Calculations on Hf4NiAs (space group P4/mcc) with SevenNet-0 (machine-learned potential) yield a bulk elastic modulus of 142 GPa.